Calculated properties

r²SCAN+rVV10 run on Tl₃Pu₂ZrS₆ [C2/m] finished: Tl 6s projected DOS at the Fermi level (states/eV per Tl atom) = 0.003, Tl 6p projected DOS at the Fermi level (states/eV per Tl atom) = 0.051, Pu 6d projected DOS at the Fermi level (states/eV per Pu atom) = 0.18, Pu 5f projected DOS at the Fermi level (states/eV per Pu atom) = 1.79, Zr 4d projected DOS at the Fermi level (states/eV per Zr atom) = 0.79, S 3p projected DOS at the Fermi level (states/eV per S atom) = 0.037